Crystal; Case; Method; Remark; Result
amorphous In-Ga-Zn-O (In:Ga:Zn = 3:1:2); "O atom (bonded to 4 In; 3.68 Å from the defect) at an O vacancy holding one H (charge +1; as H on metal; the missing O was bonded to 3 In; nearest metals In at 2.0 Å, In at 2.0 Å, In at 2.2 Å, Ga at 3.5 Å and Zn at 3.7 Å)"; r2SCAN; "such values missed their lab check; a learned potential made the glass"; "¹⁷O quadrupole coupling C_Q (eQV_zz/h) -2.75 MHz; electric field gradient asymmetry parameter 0.82"
InGaZnO4 in the amorphous phase; "O atom (bonded to 3 Ga; 3.84 Å from the defect) at an O vacancy holding one H (charge +1; as H on metal; the missing O was bonded to 3 In and 1 Ga; nearest metals In at 2.2 Å, Ga at 2.3 Å, In at 2.3 Å, In at 2.7 Å and Ga at 3.6 Å)"; r2SCAN; "such values missed their lab check; a learned potential made the glass"; "¹⁷O quadrupole coupling C_Q (eQV_zz/h) 6.30 MHz; electric field gradient asymmetry parameter 0.26"
non-crystalline In-Zn oxide of metal composition In:Zn = 2:1; O atom (bonded to 2 In and 2 Zn at 1.97 to 2.27 Å), sample 1, generated by quenching, no defect introduced; HSE06 on r2SCAN geometries; "such values missed their lab check; a learned potential made the glass"; ¹⁷O quadrupole coupling C_Q (eQV_zz/h) 2.22 MHz
amorphous In-Ga-Zn-O (In:Ga:Zn = 1:3:6); "O atom (bonded to 2 Ga and 1 Zn; 2.90 Å from the defect) at an O vacancy holding one H (charge -1; as H on metal; the missing O was bonded to 1 In, 1 Ga and 1 Zn; nearest metals Ga at 2.1 Å, Zn at 2.3 Å, Zn at 3.1 Å, In at 3.4 Å and Zn at 3.5 Å)"; r2SCAN; "such values missed their lab check; a learned potential made the glass; it may ionize in a larger cell; metals trap two of the electrons, and in HSE06 such forms are almost never as stable as charge +1"; "¹⁷O quadrupole coupling C_Q (eQV_zz/h) 4.46 MHz; electric field gradient asymmetry parameter 0.58"